PBEsol on HSE06 geometries predicts that an O–Hf defect pair (O_i–Hf_In) in bixbyite indium(III) oxide (charge 0, spin 1/2, on the In site with 6 O at a mean 2.19 Å, about C1 symmetry, nucleus: In with 6 O at 2.12 to 2.27 Å, 2.58 Å from the atom with the most spin) (remark: this charge is never the stable one; the isotropic part lacks core polarization) has an isotropic hyperfine coupling constant a_iso for ¹¹⁵In of -49.4 MHz and a b(¹¹⁵In) (A∥ = a + 2b) of 3.12 MHz.